Task: estimate the rev-vdW-DF2 result for C2H5 adsorbed on Ir(111) precovered with 2.5 Me-amd per nm² (1.61 nm² cell, Me-amd: N,N'-dimethylacetamidinate) (remark: this method missed its lab check on clean surfaces; the clean surface's cell may differ in width).
Answer: ΔE_ads relative to the clean surface (positive = weaker adsorption) 0.04 eV

Q: What does HSE06 give for the point defect Fe_Ga in monoclinic Ga2O3 (charge -1, spin 2, on the Ga site with 6 O at a mean 2.00 Å, about Cs symmetry, nucleus: Ga with 4 O at 1.80 to 1.88 Å, 3.28 Å from the atom with the most spin, mean of 2 alike)?
A: The ⁶⁹Ga quadrupolar coupling constant CQ is -21.8 MHz, the EFG asymmetry parameter η is 0.57, the atomic spin population (Voronoi partitioning) is 0.002 electrons, the p-orbital spin population in the atom's PAW sphere is 0.001 electrons and the d-orbital spin population in the atom's PAW sphere is 0.001 electrons.

Task: estimate the G0W0@ωB97X-D3(BJ)//ωB97X-D3(BJ) result for gaseous MoCp(OMe)2 (name: (cyclopentadienyl)dimethoxomolybdenum) (remark: not checked against measurements).
Answer: binding energy of occupied level 1, counted from the highest, with levels of like energy grouped 6.1 eV, binding energy of occupied level 2, counted from the highest, with levels of like energy grouped 6.2 eV, binding energy of occupied level 3, counted from the highest, with levels of like energy grouped 6.5 eV, binding energy of occupied level 4, counted from the highest, with levels of like energy grouped 9.5 eV, binding energy of occupied level 5, counted from the highest, with levels of like energy grouped 9.7 eV and binding energy of occupied level 6, counted from the highest, with levels of like energy grouped 9.9 eV

Q: What does r2SCAN give for the point defect Cu_Zn in ZnSe (charge -1, atom: Zn with 4 Se at 2.42 to 2.47 Å, 4.0 Å from the defect)?
A: The ground-state Bader charge of Zn is 0.79 e and the shift in the QTAIM atomic charge of Zn from its value in the defect-free crystal is -0.01 e.

Task: estimate the HSE06 on r²SCAN geometries result for an O atom (bonded to 2 In and 1 Ga; 1.82 Å from the defect) at interstitial H (charge +1; as a hydroxyl; nearest metals Zn at 2.4 Å, Zn at 2.4 Å, In at 2.7 Å, In at 2.9 Å and Ga at 3.0 Å) in amorphous In-Ga-Zn oxide (In:Ga:Zn = 3:1:1) (remark: such values missed their lab check; a learned potential made the glass).
Answer: ¹⁷O quadrupole coupling constant (C_Q) 3.94 MHz

Q: What does PBEsol give for the band of the Ge-Cl stretch of Cl bonded to Ge (one mode per cell) at the reacting site after the step SiH2Cl2(g) → SiH2Cl* + Cl* (at two bonded surface atoms (bare Ge and bare Ge)) on Si(110) covered with hydrogen except at the reacting site (1.3 nm² cell) (remark: not checked against measurements; the product may have lower forms; less sure, as it couples to atoms that were held; rough, from few k-points)?
A: The infrared band strength per cell, summed over the two in-plane axes is 28 km/mol.

Q: What does PBE0-D3(BJ) on r²SCAN+rVV10 geometries give for one He atom in Si30B8O72 glass (a borosilicate with cation ratio B:Si = 4:15) (at one cell's lowest site, centred 2.92 Å from the nearest atom of the undisturbed glass, closest contact He to O 2.93 Å) (remark: not checked against measurements; the glass is a bond-switching model)?
A: The binding energy of the dissolved species in the host (free gas as zero, negative if bound) is -0.04 eV.

Task: estimate the r²SCAN+rVV10//rev-vdW-DF2 result for the reaction Rh(MeCp)(chd)* → Rh(MeCp)* + chd* on Rh(111) precovered with 7.6 CO per nm² (1.57 nm² cell, chd: 1,3-cyclohexadiene) (remark: the same calculation in rev-vdW-DF2 missed its lab check on clean surfaces' barriers; the barrier may be too high, as the path starts above the reactants' lowest state; the slab's lower magnetic state isn't used; the clean surface's value is doubtful).
Answer: transition-state energy relative to that on the clean surface, both referenced to the gas phase -0.68 eV

Task: estimate the HSE06-D3(BJ)//r²SCAN+rVV10 result for the reaction O-H* + (O)2Zr(NEtMe)2* → (O)3Zr(NEtMe)* + HNEtMe (later ligand exchange; following O-H* + Zr(NEtMe)4 → O-Zr(NEtMe)3* + HNEtMe and then O-H* + O-Zr(NEtMe)3* → (O)2Zr(NEtMe)2* + HNEtMe; the grafted Zr is bonded to four O of the surface) on hydroxylated monoclinic ZrO2(-111), with 4.5 bridging OH per nm² (1.33 nm² cell) (remark: r2SCAN+rVV10 missed its lab check on barriers; may be largely strain).
Answer: barrier height above an intermediate 0.66 eV and reverse activation energy relative to the adsorbed products 0.47 eV

Task: estimate the LAK on r²SCAN geometries result for an In atom (bonded to 6 O and 1 H; to 7 O without the defect; 2.14 Å from the defect) at an O vacancy holding one H (charge -1; as H on metal; the missing O was bonded to 3 In and 1 Zn; nearest metals In at 1.9 Å, Zn at 2.2 Å, In at 2.3 Å, In at 2.5 Å and Ga at 3.2 Å) in amorphous In-Ga-Zn oxide (In:Ga:Zn = 4:1:1) (remark: such values missed their lab check, which had only other elements; a learned potential made the glass; it may ionize in a larger cell; metals trap two of the electrons, and in HSE06 such forms are almost never as stable as charge +1).
Answer: ¹¹⁵In quadrupolar coupling constant C_Q -221 MHz

Q: What does HSE06 on r²SCAN geometries give for a Ga atom (with a share of the trapped electrons; neighbours O at 1.88 and 1.89 Å; nearest metal Ga at 2.59 Å; 4.17 Å from the defect) at interstitial H (charge -1; as a hydroxyl; nearest metals Ga at 2.2 Å, Ga at 2.2 Å, Zn at 2.4 Å, Ga at 2.9 Å and Ga at 3.1 Å) in gallium zinc oxide (amorphous, 2 Ga per 1 Zn) (remark: such values missed their lab check; a learned potential made the glass; metals trap two of the electrons)?
A: The ⁷¹Ga QCC (C_Q) is 51.9 MHz and the EFG asymmetry parameter η is 0.58.

Task: estimate the LC-ωPBE-D3(BJ)/SMD//B3LYP-D4 result for Ge-H bond oxidation by aqueous HO2⁻ (SiGe cluster model GeH(SiH3)2-H) (3 further explicit waters, etchant at 1 mol/L, one-step oxidation) (remark: this method missed its lab check; the change with temperature is unreliable; ωB97M-V's barriers for Ge and SiGe are far above those from measured etch rates).
Answer: log10 of the reaction rate per bond in 1/s from the Eyring equation at 80 °C with 1 M etchant -11.2